Calculated properties

Ca3SiO4Br2 (P-1) / MACE-MPA-0 (machine-learned potential) / volume per atom 18.5 Å³/atom